Simulation summary

## α-cristobalite SiO2(101) with 4.9 single silanols per nm², gain peak (mostly the antisymmetric deformation of CH3 bonded to Hf) in the infrared difference spectrum (after less before, reacting groups only, field normal to the surface, 20 cm-1 line width) of the step O-H* + HfCp2Me2 → O-Hf(C5H5)2Me* + CH4, 1.6 nm² cell
r2SCAN+rVV10 results
remark: such values missed their lab check in r2SCAN+rVV10; the product may have lower forms
harmonic vibrational frequency: 1454 cm⁻¹